MS2 gives NiO (Fm-3m) a zone-center transverse-optic mode frequency ω_TO of 384 cm-1. Measurements on it find a zone-centre TO phonon of 401 cm⁻¹ (298 K, infrared absorption).